DFT results

## K3VSe4 [P212121]
r2SCAN+rVV10 results
bulk modulus: 16 GPa

## Na3Bi2SbSe6 [C2/m]
r2SCAN+rVV10 results
calculated band gap: 1.13 eV

## LiInTe [R-3m]
r2SCAN+rVV10 results
formation energy: -0.68 eV/atom

## CuTe (copper monotelluride) [P3m1]
r2SCAN meta-GGA results
bulk modulus: 46 GPa

## CaPb2MgO6 [R-3]
r2SCAN meta-GGA results
calculated band gap: 1.72 eV

## Mg26O25 [Pmmm]
DFT (PBEsol) results
bulk modulus: 62 GPa

## BaSr2Sc6Zr6Sb6S3 [Pmmn]
r2SCAN meta-GGA results
surface energy of the lowest termination of the easiest face: 0.41 J/m²
work function of the lowest termination of the easiest face: 1.19 eV

## Th2SnS5 [Pnma]
r2SCAN meta-GGA results
shear modulus: 38 GPa
Young's modulus: 97 GPa